First-principles data

Ca3Rh8B6 [Fmmm]; r2SCAN; Ca-3d N(EF) per eV per Ca atom: 0.12; Rh-4d N(EF) per eV per Rh atom: 0.28; B-2p N(EF) per eV per B atom: 0.23
YTa2N4 [Cmcm]; r2SCAN; free-carrier plasma energy without interband screening: 2.81 eV; minimum unscreened plasma energy over polarizations: 1.40 eV; position of the lowest plasmon resonance: 15.37 eV; solar absorptivity of the opaque material: 65 %; daylight transmission at 10 nm thickness: 53 %; spectral width of the hyperbolic regime: 0.59 eV
Al3MoRu4 [P4/mmm, No. 123]; r2SCAN; K0: 245 GPa
Mg2Pd9Zr [P4/mmm, No. 123]; r2SCAN; electric field gradient Vzz at Mg: 0.10 ×10²¹ V/m²; (Vxx − Vyy)/Vzz at the Mg site: 0.00; absolute value of eQV_zz/h at the magnesium nucleus: 0.475 MHz; highest zero-field quadrupole resonance frequency of the Mg nuclei: 0.143 MHz; electric field gradient Vzz at Zr: -0.73 ×10²¹ V/m²; (Vxx − Vyy)/Vzz at the Zr site: 0.00
Au2In3PdSc3 [P-62m, No. 189]; r2SCAN; elastic shear modulus: 49.1 GPa; Young modulus: 127 GPa; lateral contraction ratio ν: 0.30; crystallographic density Dx: 9.09 g/cm3; bulk modulus (K): 102 GPa; universal anisotropy index A^U: 0.86
AlCrO6W [P-31c, No. 163]; r²SCAN+U; calculated smallest valence-to-conduction band separation at the same k-point: 2.46 eV; calculated E_gap with SO coupling: 2.33 eV
Cl6MgMoRb [P312, No. 149]; HSE06; calculated smallest valence-to-conduction band separation at the same k-point: 4.13 eV
Br3FrMn [P63/mmc, No. 194]; r²SCAN+U+rVV10; V/N: 32.9 Å³/atom